DFT results

At the optB86b-vdW level, a bilayer of GaSe-type GaInS2 (S-Ga-In-S from the bottom) on GaSe-type GaInS2 (S-In-Ga-S from the bottom) in AbbA CbbC stacking (stacking listed bottom to top, anions in uppercase) (remark: not checked against measurements) shows a ΔE w.r.t. AbbA BaaB stacking of -4.51 meV per unit cell, an interlayer spacing d (between the facing atomic planes) of 3.011 Å, an interlayer shear mode frequency in the rigid-layer approximation of 17.1 1/cm and a rigid-layer breathing mode frequency of 26.9 1/cm.

According to r²SCAN+rVV10, a bilayer of GaSe-type Ga2SeTe (Se-Ga-Ga-Te from the bottom) with its upper layer shifted 5/12 of the cell's long diagonal from AbbA AccA stacking (sites lettered from the bottom, anions in capitals, AbbA BaaB is at 1/3) (remark: not checked against measurements) has a ΔE w.r.t. AbbA BaaB stacking of 8.54 meV per unit cell, an interlayer spacing d (between the facing atomic planes) of 3.510 Å and an electrostatic potential difference (vacuum above minus vacuum below) of 688.4 mV.